Calculated properties

Formula  Space group  System  Theory  Remark  Result  experimental value
TaAl  P6_3/mmc  -  MS-B86bl  -  density of states N(E) averaged over approximately E_F ± 0.2 eV 0.482 states/eV per atom; mean magnitude of the group velocity on the Fermi surface 5.842 10⁵ m/s  -
CrB-type VB  -  -  DFT-PBEsol  -  lowest zone-centre optic mode frequency (negative when imaginary) 291.6 cm⁻¹  -
AlN  Fm-3m  -  QSGW  -  computed bandgap 7.36 eV  AlN (2H, P63mc): band gap = 6.2 eV (direct)
ZrWTi2  Fm-3m  -  DFT-r2SCAN  -  density 8.741 g/cm^3; mean NN distance 2.839 Å; length of lattice vector a 6.556 Å; average Ti-site bond length (8 nearest neighbors) 2.839 Å  -
LiHfNO  Pmmn  -  DFT-PBEsol  -  volume per atom 10.5 Å³/atom  -
CdZn3Te4  P-4m2  -  DFT-HSE06  -  computed lowest direct bandgap 1.988 eV  -
Co2NiSi3P6  C2  (010) biaxial strain, ε = -1.2%  DFT-HSE06  doubtful  computed bandgap 0.27 eV  -
TaZrWSi6  Fmm2  -  v2-sregTM  -  density of states N(E) averaged over approximately E_F ± 0.2 eV 0.222 states/eV per atom  -